Calculated properties

* BaCdS2 [Pnma], (001) surface, 6.9 Å film: HISS ionization potential 6.96 eV